[MACE-MPA-0 (machine-learned potential)] Li2CaSi2O6 (space group R-3) (remark: without LO-TO splitting): highest phonon wavenumber at q = 0 (without LO–TO splitting) = 1035 cm⁻¹